r2SCAN predicts that SrCa2Cd2As2Se2 (R-3m) has a density of 4.94 g/cm³, an energy above competing phases of 19 meV/atom and a cohesive energy of 3.55 eV/atom.
r2SCAN+rVV10 predicts that tetragonal RuSrSb (No. 129) has a bulk modulus of 65 GPa.
r2SCAN gives orthorhombic UY2N3 (No. 71) a density of 8.64 g/cm³, an energy above competing phases of 13 meV/atom, a cohesive energy of 6.50 eV/atom and a states at Fermi level of 0.32 per eV per atom.
HSE06+D3 predicts that hexagonal WSeS (No. 186) has a magnetic moment of 0.0 μB per atom.
r2SCAN+rVV10 predicts that Sn5Se8 (R-3m) has a shear modulus of 20 GPa and a Young's modulus of 50 GPa.
rev-vdW-DF2 predicts that orthorhombic SnAu2SrSe4 (No. 23) has a density of 6.82 g/cm³ and an energy above competing phases of 53 meV/atom.
r2SCAN gives orthorhombic Cu6KO8 (No. 47) a density of 4.67 g/cm³, an energy above competing phases of 13 meV/atom, a cohesive energy of 3.94 eV/atom and a states at Fermi level of 0.23 per eV per atom.
r2SCAN+rVV10 gives rhombohedral Bi3SbTe6 (No. 166) a magnetic moment of 0.0 μB per atom.
HSE06 gives cubic Bi4Ca12K3Se3Br9 (No. 223) a computed band gap of 2.3 eV.
r2SCAN+rVV10 predicts that MoCu2Zn6Sn7As16 (P-4) (remark: the magnetic order is undecided) has a largest atomic moment of 1.11 μB, a magnetisation of 0.02 T, a size of the spin polarisation at Fermi level of 23 % and a lead of parallel spins over the best other order of 2 meV per magnetic atom.
r2SCAN predicts that the (30-32) surface of CdSb2O6 (P321) has a surface energy of 1.3 J/m².
HSE06 predicts that orthorhombic TiZn2ON2 (No. 36) has a computed band gap of 2.5 eV.